Calculated properties

Crystal, Space group, Functional, Magnetic moment per atom [μ_B/atom]
GaAlTe2, Pna21, r²SCAN+D4, 0.0
YGe, No. 62, DFT (PBE), 0.0
La₂CrReN₆, No. 225, r2SCAN meta-GGA, 0.0
CeCo3Al6, Cmcm, r2SCAN meta-GGA, 0.0
LiSnF₃, No. 186, HSE06+D3, 0.0
NaGe₂N₃, No. 36, HSE06 hybrid DFT, 0.0
MgCoNi₂B₂, No. 180, r2SCAN meta-GGA, 0.0
LiMn(SO₄)F, No. 2, r2SCAN meta-GGA, 0.0
V₆NiGa, No. 200, r²SCAN+rVV10, 0.3
ordered K₀.₅Li₀.₅PO₃, No. 5, r2SCAN meta-GGA, 0.0
Fr2SiS3, C2/m, r²SCANh, 0.0
AuS2At, C2/m, r²SCAN+D4, 0.0